Simulation summary

DFT (r2SCAN) gives CuTaTe2 (copper tantalum telluride) (P21/m) a plasma energy ħω_p of 2.11 eV, a root-mean-square Fermi velocity of 3.54 ×10⁵ m/s, an interconnect figure of merit ρλ of 40.8 ×10⁻¹⁶ Ω m², a minimum plasma frequency of 1.50 eV, a largest principal plasma frequency of 2.54 eV and a ρλ product along the best axis of 28.1 ×10⁻¹⁶ Ω m².